A15 PtTi3 by r²SCAN -> mean ε2 of the transitions between bands from 800 to 2500 nm 52.2, mean absorption of a small sphere in water from 700 to 1350 nm 3.2 μm² per μm³, mean absorption of a small sphere in water from 400 to 700 nm 17.5 μm² per μm³
Sc5TaC4 [C2/m] by r²SCAN -> mean ε2 of the transitions between bands from 800 to 2500 nm 22.5, mean absorption of a small sphere in water from 700 to 1350 nm 5.8 μm² per μm³, mean absorption of a small sphere in water from 400 to 700 nm 20.3 μm² per μm³
monoclinic GaNi2Y4Ge4 [C2/m, #12] by r²SCAN -> mean ε2 of the transitions between bands from 800 to 2500 nm 28.7, mean absorption of a small sphere in water from 700 to 1350 nm 4.94 μm² per μm³, mean absorption of a small sphere in water from 400 to 700 nm 14.2 μm² per μm³
orthorhombic Mn5GeSi2 [Amm2, #38] by r²SCAN -> mean ε2 of the transitions between bands from 800 to 2500 nm 29.1, mean absorption of a small sphere in water from 700 to 1350 nm 5.0 μm² per μm³, mean absorption of a small sphere in water from 400 to 700 nm 16.1 μm² per μm³